DFT results

RbMnNpBr$_{6}$ (No. 163) was studied in r2SCAN+U+rVV10, where its energy above hull equals 61 meV/atom, its density equals 4.34 g/cm³ and its formation energy with spin-orbit coupling equals -1.656 eV/atom. Ba$_{2}$Ni$_{2}$Ag (No. 71) was studied in r²SCAN, where its wavelength (dip in reflectance) equals 600 nm and its reflectance (dip in reflectance) equals 49 %. Within r2SCAN+rVV10 shifted to the HSE06 gap, C$_{14}$H$_{18}$BrNO$_{3}$ (No. 2) is found to have a refractive index at 589 nm (at 39° from a) of 1.55, a refractive index at 589 nm (at 49° from b) of 1.74 and a refractive index at 589 nm (at 25° from c) of 1.87. Rb$_{2}$Mo$_{2}$O$_{7}$ (No. 40) was studied in r2SCAN+SOC, where its valence spin splitting equals 0.00 meV and its conduction spin splitting equals 6 meV. Within r²SCAN, Y$_{8}$Zn$_{2}$S (No. 12) is found to have an energy of formation of -0.5 eV/atom. La4CoSnSb (Cmcm) was studied in r²SCAN, where its energy of formation equals -0.8 eV/atom. V$_{2}$GaC (No. 160) was studied in r²SCAN, where its electrons per atom (filled shells, V 3d) equals 3.9, its band centre from the Fermi level (filled shells, V 3d) equals -2.63 eV, its electrons per atom (filled shells, Ga 4s) equals 1.1, its band centre from the Fermi level (filled shells, Ga 4s) equals -6.58 eV, its electrons per atom (filled shells, Ga 4p) equals 2.3 and its band centre from the Fermi level (filled shells, Ga 4p) equals -3.56 eV. Within r2SCAN+rVV10, C$_{28}$H$_{36}$O$_{2}$S$_{4}$Si$_{2}$ (No. 2) is found to have a volume of 10 Å³/atom.